DFT results

* Ti2PbSrO6 (P4/mmm, no. 123), +1.2% biaxial strain in the (001) plane: PBE calculated smallest direct gap 1.966 eV